## K3B9C19N4 (space group P-6m2)
DFT-r2SCAN results
shear modulus: 60 GPa
Young's modulus: 147 GPa

## CsLaCo2Ni2As4 (space group P-4m2)
DFT-r2SCAN results
shear modulus: 36 GPa
Young's modulus: 89 GPa

## Zn2Ni(BF4)2F6 (space group R-3)
r²SCAN+rVV10 results
shear modulus: 23 GPa
Young's modulus: 57 GPa

## Ni3Al2Ge (space group P4/mmm)
DFT-r2SCAN results
shear modulus: 51 GPa
Young's modulus: 139 GPa

## Mn3Pd6Pb (space group P4/mmm)
DFT-r2SCAN results
shear modulus: 54 GPa
Young's modulus: 144 GPa

## Rb2NpO4 (space group I4/mmm)
DFT-r2SCAN results
shear modulus: 27 GPa
Young's modulus: 69 GPa

## Pd5PtSnSi2 (space group P212121)
DFT-r2SCAN results
shear modulus: 37 GPa
Young's modulus: 103 GPa

## AgCdAsS3 (space group P4322)
DFT-r2SCAN results
shear modulus: 16 GPa
Young's modulus: 42 GPa

## CePt3 (space group Pm-3m)
DFT-PBEsol results
shear modulus: 76 GPa
Young's modulus: 203 GPa

## MgTaF7 (space group Imma)
r²SCAN+rVV10 results
shear modulus: 19 GPa
Young's modulus: 45 GPa

## W3ZnC2N2 (space group P63/mmc)
DFT-r2SCAN results
shear modulus: 164 GPa
Young's modulus: 422 GPa

## La4C9 (space group R3c)
DFT-r2SCAN results
shear modulus: 43 GPa
Young's modulus: 112 GPa

## CuFeGe2O6 (space group C2/c)
r²SCAN+U results
shear modulus: 36 GPa
Young's modulus: 95 GPa

## LiBeGaAs2 (space group P-4m2)
DFT-r2SCAN results
shear modulus: 51 GPa
Young's modulus: 124 GPa

## Mg10Zn10Ge2Si18AsN39 (space group P1)
DFT-r2SCAN results
shear modulus: 113 GPa
Young's modulus: 283 GPa

## BaWS4 (space group I41/acd)
r²SCAN+rVV10 results
shear modulus: 6 GPa
Young's modulus: 17 GPa

## LiCu6O8 (space group Fm-3m)
DFT-r2SCAN results
shear modulus: 38 GPa
Young's modulus: 105 GPa

## Ti4Au6N3 (space group R-3m)
DFT-r2SCAN results
shear modulus: 58 GPa
Young's modulus: 158 GPa

## LiMnPd14S16 (space group P1)
DFT-r2SCAN results
shear modulus: 29 GPa
Young's modulus: 80 GPa

## MnGe2O6 (space group P42/mnm)
r²SCAN+U results
shear modulus: 144 GPa
Young's modulus: 363 GPa

## LiLa7Ni8O16(O2)8 (space group P1)
r²SCAN+U results
shear modulus: 40 GPa
Young's modulus: 104 GPa

## MgSiTe3 (space group P-1)
DFT-PBEsol results
shear modulus: 9 GPa
Young's modulus: 25 GPa

## Li2Pr2Ge3 (space group Cmcm)
DFT-r2SCAN results
shear modulus: 50 GPa
Young's modulus: 119 GPa

## BaAg23ZnNi7F48 (space group P-1)
r²SCAN+U results
shear modulus: 15 GPa
Young's modulus: 41 GPa

## Hg2GeSiP4 (space group I-42m)
r²SCAN+rVV10 results
shear modulus: 37 GPa
Young's modulus: 96 GPa

## ZnAlTaO5 (space group Cc)
DFT-r2SCAN results
shear modulus: 83 GPa
Young's modulus: 213 GPa

## PdPt3Sn4 (space group P-3m1)
DFT-r2SCAN results
shear modulus: 45 GPa
Young's modulus: 123 GPa

## Cs3KLi2(PO4)2 (space group P21/m)
DFT-r2SCAN results
shear modulus: 14 GPa
Young's modulus: 38 GPa

## Zr3Mo2N6 (space group P-6m2)
DFT-r2SCAN results
shear modulus: 132 GPa
Young's modulus: 343 GPa

## CuNi4O5 (space group I4/m)
r²SCAN+U results
shear modulus: 93 GPa
Young's modulus: 242 GPa

## MnIr2Au2Al (space group P4mm)
DFT-r2SCAN results
shear modulus: 64 GPa
Young's modulus: 171 GPa

## TlGaSiSe4 (space group I222)
r²SCAN+rVV10 results
shear modulus: 14 GPa
Young's modulus: 36 GPa